Crystal  Space group  Case  Method  Remark  Result
ZnO0.077S0.923  #216  random alloy  r2SCAN  -  ΔE_mix 23.1 meV atom⁻¹; alloy interaction parameter 0.651 eV per shared site; D_calc 4.24 g/cc; volume in excess of the Vegard's law prediction -0.2 %
Hf0.5Sc0.5Ge2  Cmcm  random alloy  r2SCAN  -  ΔE_mix -16.9 meV atom⁻¹; alloy interaction parameter -0.203 eV per shared site; D_calc 7.89 g/cc; volume in excess of the Vegard's law prediction -0.4 %
Sn0.375V0.625O2  #65  random alloy  r2SCAN+U  The cell didn't keep the structure that is given, since the atoms of one kind of site moved 0.21 Å together, so its values are those of a distorted form  ΔE_mix 30.0 meV atom⁻¹; alloy interaction parameter 0.384 eV per shared site; spin magnetisation per atom 0.21 μB per atom; D_calc 5.60 g/cc; volume in excess of the Vegard's law prediction 0.4 %
In0.65Ga0.35TaO4  #13  random alloy  r2SCAN  -  ΔE_mix 12.1 meV atom⁻¹; alloy interaction parameter 0.320 eV per shared site; D_calc 8.23 g/cc; volume in excess of the Vegard's law prediction 0.1 %
Y0.875Gd0.125VO3  #62  random alloy  r2SCAN+U  -  ΔE_mix 0.3 meV atom⁻¹; alloy interaction parameter 0.015 eV per shared site; spin magnetisation per atom 0.23 μB per atom; D_calc 5.76 g/cc; volume in excess of the Vegard's law prediction 0.0 %
CaCuAuSi2  #139  random alloy  r2SCAN  -  ΔE_mix 0.0 meV atom⁻¹; alloy interaction parameter 0.000 eV per shared site; D_calc 6.79 g/cc; volume in excess of the Vegard's law prediction 0.2 %
Sr0.892Ba0.108O  #225  random alloy  r2SCAN  -  ΔE_mix 11.4 meV atom⁻¹; alloy interaction parameter 0.237 eV per shared site; D_calc 5.14 g/cc; volume in excess of the Vegard's law prediction 0.1 %
NiSc0.267Al0.733  #221  random alloy  r2SCAN  -  ΔE_mix 19.4 meV atom⁻¹; alloy interaction parameter 0.198 eV per shared site; D_calc 5.89 g/cc; volume in excess of the Vegard's law prediction 0.5 %
Nb0.5Fe0.5B  #63  random alloy  r2SCAN  -  ΔE_mix 142.8 meV atom⁻¹; alloy interaction parameter 1.142 eV per shared site; spin magnetisation per atom 0.60 μB per atom; D_calc 7.02 g/cc; volume in excess of the Vegard's law prediction 4.4 %
ZnSi0.125Sn0.875As2  #122  random alloy  r2SCAN+rVV10  -  ΔE_mix 5.7 meV atom⁻¹; alloy interaction parameter 0.207 eV per shared site; D_calc 5.47 g/cc; volume in excess of the Vegard's law prediction 0.0 %
Ti0.767Zr0.233N  #225  random alloy  r2SCAN  -  ΔE_mix 46.7 meV atom⁻¹; alloy interaction parameter 0.522 eV per shared site; D_calc 5.89 g/cc; volume in excess of the Vegard's law prediction 1.0 %
Cu3VAsO8  #2  random alloy  r2SCAN  -  ΔE_mix 1.5 meV atom⁻¹; alloy interaction parameter 0.038 eV per shared site; spin magnetisation per atom 0.00 μB per atom; D_calc 4.77 g/cc; volume in excess of the Vegard's law prediction 0.0 %